{"compound": "diamond (111) face with all other surface sites capped by H atoms", "system": "reaction C2H4(g) → C2H4* (addition to dangling bonds; one C atom bonds to the bare site) at a bare C atom, H on an adjacent C, 0.88 nm² surface cell", "method": "transition-state theory on ωB97M-V//r²SCAN+rVV10 with a CCSD(T) cluster correction", "remark": "r2SCAN+rVV10 missed its lab check on barriers; a barrierless path may exist", "log10 of the reaction rate per free site in s⁻¹ from the gas at 1 Torr and 700 °C": 1.2, "log10 of the reaction rate per free site in s⁻¹ from the gas at 1 Torr and 900 °C": 1.5, "log10 of the reaction rate per free site in s⁻¹ from the gas at 1 Torr and 1100 °C": 1.7}
{"compound": "H-covered 4H-SiC(0001)", "system": "reaction SiCl2(g) + H* → SiHCl2* (insertion in a surface bond) at a surface Si atom, periodic surface cell, 0.98 nm²", "method": "transition-state theory on HSE06-D3(BJ)//r²SCAN+rVV10", "remark": "not checked against measurements", "log10 of the reaction rate per free site in s⁻¹ from the gas at 1 Torr and 1100 °C": 0.8, "log10 of the reaction rate per free site in s⁻¹ from the gas at 1 Torr and 1350 °C": 1.0, "log10 of the reaction rate per free site in s⁻¹ from the gas at 1 Torr and 1600 °C": 1.2, "log10 k_ads→TS (k in s⁻¹) at 1100 °C": 9.3, "log10 k_ads→TS (k in s⁻¹) at 1350 °C": 9.7, "log10 k_ads→TS (k in s⁻¹) at 1600 °C": 10.0}